Computed values

Q: What does GFN1-xTB (tight binding) give for a 2D sheet of WSSe (uniaxial strain of +0.75% parallel to the shortest primitive vector)?
A: The calculated lowest direct bandgap is 2.050 eV.